Simulation summary

Neutral cobalt on the sulfur site in CoS$_{2}$Te (R$\bar{3}$m) (28 atoms per supercell) was studied in r2SCAN+rVV10, where its DOS within ~0.4 eV of E$_{F}$ equals 0.383 states/eV per atom. Within HSE06+D3, a two-dimensional (2D) nanosheet of S$_{5}$TeZr$_{3}$ (P31m) (2-layer slab) is found to have a cleavage energy of 0.2 J m-2.